Relaxed structures from a DFT study of interstitial In near the interface of amorphous HfO2 on amorphous In3GaZn2O8

They can include metastable forms and reference structures, such as a clean host or a free molecule. Learned potentials proposed many of the starting structures, and made any amorphous part.

A periodic cell (Ga10Hf40In31O160Zn20, charge +2, net moment 1 μB), relaxed in r2SCAN:
261
Lattice="11 0 0 0 11 0 0 0 26.6804" pbc="T T T"
O 4.364 5.755 0.329
In 1.728 9.25 0.267
O 5.08 0.015 0.523
Ga 0.839 4.079 0.742
O 3.482 8.27 0.725
In 9.636 1.826 0.945
O 10.507 5.385 0.902
Zn 5.062 1.875 1.1
O 0.42 7.775 1.129
O 7.009 5.301 1.414
Zn 6.91 7.384 1.414
O 7.418 9.662 1.484
O 8.859 7.344 1.593
In 9.616 9.39 1.785
O 0.596 2.602 1.913
O 0.697 10.21 1.899
In 1.89 0.944 1.983
O 1.948 5.061 1.96
In 4.86 9.515 1.964
In 3.647 6.519 2.101
Zn 7.213 0.414 2.298
In 8.886 5.25 2.321
O 3.575 2.143 2.445
Zn 5.915 4.124 2.433
Ga 0.732 6.447 2.413
O 9.234 0.404 2.469
O 6.436 2.28 2.486
O 9.153 3.188 2.739
O 5.384 7.615 2.744
O 3.12 10.401 2.949
Zn 3.02 3.804 3.261
O 2.109 7.328 3.321
O 4.59 5.027 3.451
O 5.761 10.712 3.554
O 10.5 5.905 3.658
In 1.522 9.242 3.699
Zn 4.212 0.848 3.874
Zn 7.752 2.451 3.928
O 10.26 9.079 3.888
In 10.992 3.354 3.964
O 7.88 5.615 4.217
O 0.685 1.249 4.277
In 9.93 0.116 4.494
In 5.746 6.592 4.622
In 9.214 7.366 4.617
O 1.834 3.963 4.741
O 7.982 0.68 4.893
O 7.268 8.092 4.876
In 6.61 9.931 5.319
O 3.489 1.293 5.554
O 6.998 3.101 5.628
O 9.748 3.63 5.601
O 3.816 6.943 5.676
Ga 8.044 4.646 5.829
O 1.814 9.364 5.775
In 2.564 5.299 6.14
In 1.524 1.002 6.233
O 6.287 5.524 6.31
O 4.749 9.693 6.401
O 9.871 7.836 6.533
Ga 3.319 8.492 6.527
O 10.588 10.992 6.519
Zn 5.432 3.588 6.796
In 7.608 1.434 6.855
Zn 0.234 9.128 6.949
Ga 4.27 0.398 6.984
O 7.452 10.371 7.207
O 5.58 1.586 7.444
O 3.75 4.221 7.415
O 0.972 5.499 7.43
O 8.762 5.191 7.495
In 10.596 3.908 7.569
O 0.804 2.166 7.915
Ga 9.102 6.954 7.905
O 2.72 0.236 7.953
O 9.037 2.286 8.034
Zn 6.179 6.128 8.083
O 2.775 8.075 8.249
In 10.238 0.564 8.565
O 6.207 4.153 8.699
O 7.494 7.488 8.703
Zn 1.429 6.681 8.929
O 0.381 9.729 8.857
In 6.974 9.561 9.04
Zn 2.127 1.841 9.303
O 10.378 7.01 9.259
Zn 5.477 1.39 9.45
In 7.981 3.551 9.505
In 4.206 4.434 9.464
In 2.51 9.731 9.548
O 5.086 10.466 9.587
O 10.018 4.23 9.742
O 8.924 10.094 9.746
O 5.168 6.436 9.763
O 3.928 2.417 9.865
O 7.259 1.659 10.007
O 2.572 5.575 10.215
Ga 10.401 8.788 10.224
O 10.354 1.189 10.568
Ga 9.793 5.91 10.747
O 1.355 7.974 10.68
O 2.217 0.407 10.75
In 6.906 6.98 10.952
O 7.972 5.184 11.078
In 3.662 7.165 11.068
O 6.591 8.995 11.136
O 1.602 2.9 11.198
In 8.45 0.612 11.293
O 9.072 7.61 11.268
In 10.584 3.067 11.45
O 3.547 9.149 11.526
Ga 5.151 10.097 11.523
Zn 0.671 0.334 11.871
In 3.496 1.868 11.903
O 10.737 9.595 11.998
O 3.998 3.993 12.121
In 2.003 4.731 12.11
O 10.824 5.206 12.145
O 5.364 0.861 12.245
O 8.692 2.639 12.292
O 5.302 6.698 12.493
In 1.288 8.279 12.765
Zn 7.961 4.41 12.866
O 7.882 10.596 12.981
In 9.033 8.688 13.06
O 2.532 6.529 13.175
Ga 4.926 5.048 13.253
O 10.741 1.079 13.434
O 2.585 0.965 13.578
O 5.189 9.814 13.683
O 6.378 4.105 13.822
O 10.671 7.401 13.814
O 1.136 3.818 13.917
O 7.645 7.439 13.918
Zn 5.829 7.992 13.941
Hf 6.313 0.428 14.137
Zn 9.209 2.266 14.118
Zn 3.354 10.323 14.301
O 9.182 4.471 14.428
Hf 10.96 5.523 14.382
O 2.233 8.728 14.633
Hf 1.175 1.94 14.737
O 4.291 5.275 15
O 5.21 1.942 15.139
In 9.876 10.625 15.059
O 8.162 0.869 15.18
Hf 3.13 6.96 15.318
Zn 8.249 6.739 15.559
O 10.406 2.468 15.687
O 4.903 7.95 15.673
O 0.783 10.966 15.666
Hf 5.788 3.934 15.806
O 1.475 5.871 15.809
O 2.473 2.291 16.249
O 9.973 5.96 16.238
O 6.105 10.782 16.159
O 3.343 10.594 16.295
O 6.953 5.476 16.423
O 7.453 2.893 16.478
Hf 9.251 3.939 16.551
Hf 4.363 1.216 16.869
Hf 1.624 9.625 16.871
O 7.666 8.023 16.98
Hf 5.815 8.967 17.165
Hf 7.766 0.989 17.268
O 2.559 7.754 17.259
O 4.584 3.463 17.36
O 10.878 8.304 17.385
O 9.489 10.699 17.404
O 0.167 4.13 17.605
Hf 0.675 6.394 17.661
Hf 2.091 3.325 17.91
O 9.253 2.073 18.249
O 5.96 1.31 18.296
O 8.66 4.695 18.293
Hf 9.067 8.835 18.305
Hf 7.082 6.067 18.379
O 5.399 7.433 18.461
O 4.549 9.918 18.539
O 7.301 10.085 18.545
O 1.396 10.642 18.554
O 3.398 1.883 18.697
O 2.214 5.197 18.71
O 0.93 2.135 19.083
Hf 10.525 0.592 19.194
O 6.012 4.83 19.348
Hf 5.259 3.021 19.473
Hf 10.112 3.69 19.477
O 10.731 5.898 19.509
O 8.408 7.238 19.462
Hf 3.737 8.162 19.5
O 1.589 7.759 19.767
O 10.059 9.586 19.904
Hf 2.551 0.693 20.139
Hf 5.958 10.728 20.05
O 6.868 2.447 20.488
Hf 1.577 5.799 20.648
O 4.567 1.056 20.743
O 9.875 1.936 20.68
O 3.698 6.539 20.669
O 8.779 4.505 20.77
O 2.778 9.742 20.797
O 5.126 9.041 20.933
O 0.665 0.211 20.997
O 0.543 3.991 21.03
O 4.328 3.701 21.164
Hf 9.33 6.367 21.157
Hf 0.749 9.106 21.196
O 7.351 10.686 21.42
O 2.326 1.944 21.741
O 0.136 7.004 21.866
Hf 7.514 3.485 21.997
Hf 0.337 2.138 22.107
O 8.047 7.623 22.077
Hf 4.434 5.501 22.279
O 6.449 5.209 22.39
O 2.285 5.655 22.543
Hf 3.925 9.161 22.646
Hf 4.183 2.161 22.682
Hf 8.228 9.532 22.677
O 1.98 8.583 22.832
O 10.247 9.414 22.763
O 4.227 0.056 23.134
O 8.905 5.401 23.093
O 6.222 2.363 23.25
O 8.944 2.616 23.252
O 4.822 7.384 23.287
O 0.634 0.673 23.721
O 4.054 4.05 23.65
O 0.472 3.256 23.82
Hf 7.294 6.594 23.816
Hf 1.37 6.877 23.842
O 8.65 10.921 24.246
O 7.306 8.649 24.271
Hf 9.756 4.207 24.541
O 3.238 1.841 24.58
Hf 7.561 1.695 24.671
Hf 10.535 10.247 24.687
O 6.159 0.191 24.926
O 10.955 5.91 24.912
O 3.762 9.211 24.865
O 5.776 5.795 24.99
O 2.822 6.309 25.055
O 0.601 8.502 25.238
Hf 4.151 0.131 25.286
Hf 1.199 1.891 25.279
O 8.063 3.51 25.464
O 8.42 6.263 25.507
Hf 3.871 4.316 25.623
Hf 4.51 7.384 25.599
Hf 7.303 9.897 26.088
O 10.865 0.557 26.194
O 10.616 3.115 26.195
O 9.307 9.151 26.22
O 2.184 3.501 26.298
Zn 6.781 4.677 26.293
O 5.303 3.156 26.378
Hf 10.046 7.11 26.361
O 2.401 0.311 26.521
O 7.956 0.962 26.626
O 6.059 8.296 26.555

A periodic cell (Ga10Hf40In31O160Zn20, charge +2, net moment 1 μB), relaxed in r2SCAN:
261
Lattice="11 0 0 0 11 0 0 0 26.6804" pbc="T T T"
O 4.344 5.74 0.343
In 1.72 9.249 0.267
O 5.075 0.006 0.522
Ga 0.828 4.087 0.734
O 3.47 8.261 0.736
O 10.488 5.384 0.898
In 9.618 1.837 0.951
Zn 5.064 1.875 1.086
O 0.406 7.775 1.133
O 6.991 5.298 1.428
Zn 6.901 7.384 1.426
O 7.402 9.654 1.488
O 8.849 7.34 1.612
In 9.604 9.388 1.789
O 0.573 2.619 1.907
O 0.687 10.206 1.898
In 1.86 0.95 1.999
O 1.933 5.058 1.967
In 4.861 9.507 1.969
In 3.644 6.513 2.116
Zn 7.202 0.425 2.273
In 8.871 5.239 2.326
O 3.56 2.146 2.408
Ga 0.723 6.449 2.412
O 9.214 0.402 2.465
O 6.398 2.278 2.531
Zn 5.91 4.128 2.467
O 9.121 3.179 2.755
O 5.377 7.608 2.758
O 3.122 10.406 2.934
Zn 3.015 3.796 3.238
O 2.1 7.321 3.328
O 4.577 5.026 3.482
O 5.778 10.709 3.553
O 10.494 5.892 3.655
In 1.53 9.242 3.688
Zn 4.243 0.866 3.819
O 10.261 9.088 3.895
Zn 7.723 2.441 3.98
In 10.988 3.378 3.953
O 0.694 1.254 4.217
O 7.866 5.613 4.227
In 9.921 0.142 4.472
In 5.759 6.599 4.648
In 9.208 7.368 4.604
O 1.861 3.904 4.751
O 7.271 8.106 4.872
O 7.993 0.71 4.956
In 6.647 9.959 5.323
O 3.497 1.294 5.497
O 9.769 3.658 5.596
O 7.025 3.102 5.707
O 3.833 6.934 5.691
Ga 8.063 4.649 5.843
O 1.853 9.354 5.756
In 2.638 5.246 6.117
In 1.548 1.063 6.17
O 6.305 5.536 6.35
O 4.773 9.676 6.396
O 10.638 0.034 6.464
O 9.862 7.854 6.519
Ga 3.334 8.482 6.542
Ga 4.263 0.384 6.914
Zn 5.471 3.596 6.889
Zn 0.24 9.144 6.854
In 7.626 1.445 6.986
O 7.528 10.357 7.2
O 1.002 5.495 7.334
O 5.551 1.57 7.399
O 3.8 4.278 7.509
O 8.78 5.21 7.497
In 10.613 3.938 7.574
O 2.754 0.243 7.945
O 0.883 2.211 7.86
Ga 9.145 6.949 7.902
O 9.141 2.346 8.048
Zn 6.233 6.106 8.132
O 2.777 8.087 8.277
In 10.364 0.618 8.499
O 0.399 9.738 8.733
O 6.268 4.16 8.821
Zn 1.492 6.637 8.804
O 7.553 7.505 8.761
In 7.073 9.596 9.038
O 10.479 6.981 9.211
Zn 2.162 1.873 9.278
Zn 5.416 1.323 9.403
O 7.287 1.431 9.575
In 8.045 3.519 9.64
In 4.234 4.463 9.576
In 2.502 9.758 9.555
O 5.201 10.365 9.636
O 10.115 4.286 9.759
O 5.193 6.48 9.796
O 9.008 10.04 9.814
O 3.961 2.414 9.858
Ga 10.443 8.741 10.068
O 2.55 5.734 10.244
O 10.454 1.149 10.497
O 2.196 0.435 10.744
Ga 9.87 5.924 10.779
O 1.159 8.359 10.824
In 6.933 6.987 10.938
In 8.459 0.755 11.092
O 1.688 3.005 11.135
O 8.062 5.309 11.142
In 3.717 7.198 11.166
O 9.299 7.693 11.272
O 6.788 9.03 11.348
In 10.657 3.038 11.466
O 3.612 9.179 11.499
Ga 5.222 10.116 11.563
O 8.556 2.801 11.697
Zn 0.663 0.271 11.905
In 3.468 1.883 11.893
O 4.054 4.09 12.005
In 2.026 4.79 12.139
O 5.329 0.893 12.232
O 10.886 5.271 12.224
O 5.377 6.73 12.524
In 8.639 9.022 12.718
O 10.648 9.837 12.789
O 7.914 0.041 12.917
Zn 8.079 4.255 12.883
In 1.172 8.328 12.88
O 10.833 1.631 13.111
Ga 5.006 5.047 13.214
O 2.554 6.618 13.158
O 2.519 0.951 13.556
O 5.229 9.847 13.691
O 6.415 4.043 13.758
O 1.284 3.885 14
O 7.706 7.663 13.959
Zn 5.839 7.999 13.995
O 10.735 7.449 14.124
Hf 6.277 0.484 14.219
Zn 9.42 1.212 14.279
Zn 3.357 10.344 14.257
O 9.174 4.58 14.441
Hf 10.987 5.499 14.441
Hf 1.16 1.994 14.733
O 2.282 8.74 14.675
O 4.328 5.281 14.944
O 5.137 1.961 15.087
In 10.114 9.319 15.234
O 8.1 0.423 15.331
Hf 3.139 6.961 15.329
Zn 8.285 6.706 15.497
O 10.373 2.405 15.628
O 0.573 10.783 15.565
Hf 5.814 3.913 15.75
O 4.896 7.952 15.683
O 1.519 5.867 15.875
O 3.258 10.739 16.232
O 5.926 10.82 16.223
O 2.43 2.342 16.267
O 7.465 2.767 16.338
O 9.99 5.93 16.298
O 6.983 5.437 16.359
Hf 9.215 3.86 16.479
Hf 4.391 1.257 16.899
Hf 1.692 9.719 16.86
O 7.655 7.957 17.006
Hf 5.81 8.947 17.197
Hf 7.793 0.901 17.297
O 4.684 3.41 17.336
O 2.546 7.82 17.292
O 10.798 8.34 17.259
O 0.127 4.092 17.595
O 9.469 10.673 17.642
Hf 0.639 6.392 17.673
Hf 2.018 3.317 17.94
O 9.24 2.079 18.23
O 8.6 4.633 18.244
Hf 7.073 6.032 18.341
O 5.979 1.285 18.354
O 5.345 7.414 18.443
Hf 9.003 8.814 18.387
O 4.481 9.912 18.52
O 7.23 10.001 18.542
O 1.369 10.671 18.561
O 3.384 1.908 18.715
O 2.17 5.197 18.713
O 0.897 2.125 19.123
Hf 10.496 0.571 19.238
O 5.963 4.847 19.334
Hf 5.261 3.023 19.483
Hf 10.043 3.674 19.456
O 10.674 5.894 19.493
O 8.334 7.191 19.495
Hf 3.665 8.147 19.459
O 1.518 7.743 19.743
O 10.045 9.49 19.978
Hf 2.525 0.695 20.149
Hf 5.907 10.706 20.06
O 6.847 2.48 20.529
O 9.829 1.933 20.695
Hf 1.528 5.789 20.656
O 3.636 6.547 20.668
O 4.54 1.042 20.759
O 8.727 4.508 20.75
O 2.739 9.724 20.788
O 5.088 9.029 20.922
O 0.637 0.195 21.024
O 0.489 3.996 21.027
O 4.298 3.696 21.163
Hf 9.294 6.355 21.17
Hf 0.722 9.085 21.22
O 7.349 10.664 21.381
O 2.298 1.944 21.75
O 0.109 6.988 21.876
Hf 7.5 3.508 22.035
Hf 0.306 2.142 22.11
O 8.036 7.625 22.101
Hf 4.399 5.496 22.259
O 6.413 5.22 22.396
O 2.253 5.639 22.546
Hf 3.904 9.145 22.638
Hf 4.162 2.159 22.685
Hf 8.209 9.538 22.685
O 1.965 8.563 22.846
O 10.224 9.405 22.797
O 4.201 0.042 23.136
O 8.856 5.372 23.094
O 6.2 2.37 23.269
O 8.927 2.61 23.277
O 4.801 7.373 23.289
O 4.033 4.053 23.646
O 0.604 0.674 23.733
O 0.456 3.258 23.821
Hf 7.256 6.601 23.824
Hf 1.353 6.863 23.851
O 7.266 8.66 24.272
O 8.622 10.925 24.262
Hf 9.74 4.2 24.55
O 3.223 1.84 24.58
Hf 7.533 1.702 24.693
Hf 10.51 10.248 24.706
O 6.137 0.193 24.929
O 10.926 5.908 24.912
O 3.743 9.201 24.873
O 5.752 5.791 25.006
O 2.803 6.298 25.065
O 0.579 8.498 25.249
Hf 4.13 0.124 25.285
Hf 1.183 1.888 25.284
O 8.052 3.514 25.487
O 8.394 6.283 25.507
Hf 3.864 4.308 25.62
Hf 4.485 7.378 25.613
Hf 7.274 9.894 26.093
O 10.844 0.562 26.211
O 10.602 3.115 26.194
O 9.282 9.151 26.228
O 2.171 3.503 26.295
Zn 6.763 4.68 26.306
O 5.303 3.142 26.358
Hf 10.026 7.111 26.365
O 2.383 0.309 26.518
O 6.042 8.285 26.563
O 7.923 0.967 26.652

A periodic cell (Ga10Hf40In31O160Zn20, charge +3), relaxed in r2SCAN:
261
Lattice="11 0 0 0 11 0 0 0 26.6804" pbc="T T T"
O 4.365 5.733 0.339
In 1.729 9.241 0.261
O 5.096 10.986 0.509
Ga 0.842 4.073 0.726
O 3.476 8.254 0.733
In 9.633 1.82 0.932
O 10.502 5.373 0.893
Zn 5.072 1.853 1.075
O 0.418 7.764 1.137
O 6.997 5.289 1.422
Zn 6.913 7.372 1.422
O 7.41 9.644 1.496
O 8.86 7.331 1.645
In 9.616 9.379 1.777
O 0.598 2.6 1.904
O 1.947 5.052 1.946
O 0.696 10.197 1.892
In 1.883 0.932 1.98
In 4.864 9.498 1.961
In 3.643 6.508 2.102
Zn 7.206 0.402 2.289
In 8.881 5.214 2.303
O 9.232 0.391 2.448
O 3.582 2.116 2.421
Zn 5.9 4.111 2.436
Ga 0.727 6.427 2.409
O 6.418 2.264 2.489
O 9.145 3.159 2.729
O 5.378 7.598 2.753
O 3.123 10.387 2.94
Zn 3.016 3.78 3.202
O 2.102 7.294 3.343
O 4.576 5.012 3.467
O 10.502 5.852 3.649
O 5.758 10.692 3.56
In 1.53 9.221 3.674
Zn 4.215 0.839 3.861
Zn 7.738 2.432 3.918
In 10.996 3.341 3.939
O 10.27 9.067 3.893
O 0.709 1.226 4.247
O 7.873 5.582 4.208
In 9.932 0.123 4.449
In 9.199 7.341 4.55
In 5.746 6.57 4.618
O 1.855 3.901 4.708
O 7.976 0.656 4.873
O 7.265 8.061 4.889
In 6.613 9.905 5.311
O 3.506 1.253 5.563
O 6.985 3.072 5.631
O 9.736 3.585 5.575
O 3.824 6.93 5.707
Ga 8.042 4.608 5.81
O 1.83 9.376 5.761
In 2.61 5.242 6.062
In 1.54 0.934 6.203
O 6.292 5.495 6.307
O 4.768 9.651 6.447
O 9.861 7.758 6.487
Ga 3.308 8.48 6.544
O 10.57 10.996 6.47
In 7.621 1.404 6.829
Zn 5.432 3.564 6.833
Zn 0.176 9.111 6.812
Ga 4.287 0.365 6.993
O 7.502 10.34 7.195
O 0.971 5.406 7.309
O 5.595 1.562 7.444
In 10.605 3.831 7.526
O 3.755 4.244 7.452
O 8.752 5.103 7.512
O 0.822 2.109 7.899
Ga 9.118 6.865 7.857
O 2.745 0.204 7.979
O 9.056 2.25 8.012
Zn 6.155 6.105 8.064
O 2.721 8.055 8.27
In 10.261 0.552 8.538
O 6.193 4.148 8.742
Zn 1.468 6.583 8.734
O 7.528 7.448 8.695
O 0.345 9.693 8.705
In 7.022 9.539 9.022
O 10.463 6.906 9.181
Zn 2.147 1.839 9.289
Zn 5.497 1.396 9.442
In 8.004 3.539 9.462
In 4.178 4.453 9.507
In 2.427 9.72 9.555
O 5.206 10.46 9.605
O 5.145 6.447 9.746
O 10.049 4.149 9.755
O 8.961 10.031 9.796
O 7.3 1.627 9.945
O 3.946 2.414 9.861
Ga 10.367 8.695 10.01
O 2.503 5.722 10.218
O 10.36 1.092 10.581
Ga 9.849 5.829 10.711
O 2.215 0.414 10.757
In 6.899 6.949 10.87
O 1.022 8.429 10.882
O 8.002 5.199 11.044
O 1.63 2.946 11.155
In 3.712 7.16 11.156
O 9.169 7.584 11.152
O 6.681 8.97 11.212
In 8.415 0.616 11.294
O 3.572 9.149 11.422
In 10.598 2.972 11.503
Ga 5.189 10.085 11.51
Zn 0.699 0.278 11.879
In 3.509 1.892 11.892
O 4 4.077 12.037
In 1.973 4.776 12.092
O 5.413 0.865 12.236
O 10.809 5.154 12.168
O 8.613 2.624 12.287
O 5.361 6.694 12.498
Zn 7.913 4.433 12.818
In 1.184 8.296 12.932
In 8.915 8.57 12.91
O 10.675 9.832 12.858
O 2.554 6.616 13.124
O 8.029 10.578 13.064
O 10.845 1.482 13.261
Ga 4.911 5.057 13.261
O 2.608 1.016 13.583
O 5.184 9.838 13.657
O 6.354 4.088 13.799
O 10.546 7.333 13.837
O 1.265 3.929 13.959
O 7.622 7.484 13.995
Zn 5.803 8.008 13.953
Hf 6.313 0.453 14.167
Zn 9.131 2.487 14.162
Zn 3.36 10.366 14.327
O 9.114 4.517 14.429
Hf 10.934 5.497 14.437
In 9.948 10.925 14.51
O 2.228 8.757 14.706
Hf 1.252 2.067 14.759
O 4.289 5.303 15.003
O 5.21 1.934 15.128
O 8.225 0.853 15.178
Hf 3.138 6.996 15.381
O 0.671 0.006 15.559
O 10.45 2.586 15.64
Zn 8.266 6.738 15.599
O 4.902 7.989 15.68
Hf 5.809 3.938 15.807
O 1.456 5.945 15.835
O 6.107 10.786 16.14
O 2.502 2.374 16.284
O 9.963 5.941 16.283
O 3.265 10.679 16.289
O 7.476 2.867 16.42
O 6.971 5.459 16.448
Hf 9.229 3.957 16.629
Hf 1.532 9.677 16.816
Hf 4.384 1.224 16.905
O 7.675 8.012 17.003
Hf 5.835 8.979 17.196
Hf 7.821 0.968 17.282
O 2.563 7.828 17.291
O 4.662 3.449 17.371
O 10.863 8.316 17.37
O 9.5 10.723 17.543
O 0.17 4.147 17.65
Hf 0.679 6.427 17.717
Hf 2.075 3.345 17.971
O 9.271 2.129 18.222
O 6.005 1.311 18.301
O 8.632 4.702 18.349
Hf 9.07 8.847 18.329
Hf 7.061 6.088 18.411
O 5.373 7.439 18.451
O 4.542 9.952 18.514
O 7.279 10.065 18.531
O 1.376 10.668 18.521
O 3.414 1.895 18.704
O 2.228 5.226 18.724
O 0.939 2.134 19.115
Hf 10.524 0.587 19.216
O 5.995 4.86 19.393
Hf 5.283 3.028 19.487
Hf 10.111 3.697 19.519
O 10.715 5.901 19.534
O 8.387 7.244 19.49
Hf 3.685 8.178 19.462
O 1.544 7.748 19.742
O 10.064 9.557 19.942
Hf 2.554 0.689 20.136
Hf 5.957 10.726 20.059
O 6.884 2.467 20.502
O 4.574 1.06 20.742
O 9.873 1.938 20.692
Hf 1.568 5.807 20.677
O 3.67 6.586 20.681
O 8.794 4.509 20.814
O 2.764 9.726 20.769
O 5.117 9.053 20.912
O 0.67 0.199 21.002
O 0.564 3.989 21.037
O 4.314 3.701 21.158
Hf 9.316 6.38 21.185
Hf 0.736 9.099 21.212
O 7.37 10.689 21.404
O 2.33 1.93 21.741
O 0.133 7 21.886
Hf 7.511 3.496 22.026
Hf 0.346 2.125 22.116
O 8.032 7.632 22.099
Hf 4.432 5.501 22.264
O 6.443 5.214 22.399
O 2.288 5.657 22.558
Hf 3.93 9.141 22.633
Hf 4.184 2.158 22.682
Hf 8.221 9.542 22.689
O 1.984 8.576 22.832
O 10.239 9.41 22.779
O 4.222 0.038 23.123
O 8.888 5.409 23.123
O 6.218 2.363 23.259
O 8.94 2.617 23.27
O 4.835 7.376 23.288
O 4.055 4.051 23.641
O 0.63 0.665 23.725
O 0.479 3.249 23.819
Hf 7.276 6.604 23.833
Hf 1.37 6.878 23.859
O 7.291 8.661 24.283
O 8.647 10.928 24.257
Hf 9.761 4.194 24.543
O 3.241 1.833 24.571
Hf 7.551 1.697 24.689
Hf 10.526 10.245 24.699
O 6.155 0.188 24.919
O 10.945 5.909 24.915
O 3.761 9.195 24.863
O 5.766 5.783 25
O 2.817 6.302 25.07
O 0.595 8.497 25.243
Hf 4.149 0.116 25.273
Hf 1.208 1.881 25.281
O 8.076 3.506 25.489
O 8.397 6.286 25.535
Hf 3.882 4.304 25.617
Hf 4.504 7.373 25.609
Hf 7.284 9.892 26.098
O 10.868 0.553 26.202
O 10.624 3.105 26.19
O 9.298 9.145 26.232
O 2.193 3.49 26.294
Zn 6.782 4.674 26.297
O 5.316 3.134 26.357
Hf 10.041 7.101 26.364
O 2.405 0.301 26.515
O 7.94 0.953 26.639
O 6.053 8.28 26.568
